Computed values

| Formula | Symmetry | System | Theory | Directionally averaged tensile surface stress [N/m] |
|---|---|---|---|---|
| calcium zinc silicide (Ca2ZnSi3) | No. 69 | (111) facet, outermost layer 2 Si, subsurface 2 Ca | r²SCAN | 0.9 |